Computed values

We ran DD-PBE0 on HSE06 geometries on the Zn–Zr complex (Zn_Al–Zr_Al) in α-aluminum oxide (R-3c) (charge +1, spin 1/2, about C1 symmetry, nucleus: Al with 6 O at 1.82 to 2.00 Å, 1.86 Å from the atom with the most spin) (remark: the isotropic part lacks core polarization) and found that its ²⁷Al isotropic hyperfine coupling constant is -27.9 MHz and its ²⁷Al dipolar hyperfine coupling b (A_∥ = a_iso + 2b) is 1.22 MHz. We ran DD-PBE0 on HSE06 geometries on Co incorporated on the Al sublattice (Co_Al) in aluminum nitride (charge 0, spin 2, about Cs symmetry, nucleus: Al with 4 N at 1.88 to 1.90 Å, 3.09 Å from the atom with the most spin) (remark: the isotropic part lacks core polarization) and found that its ²⁷Al isotropic hyperfine coupling constant is 1.53 MHz and its ²⁷Al dipolar hyperfine coupling b (A_∥ = a_iso + 2b) is 0.75 MHz.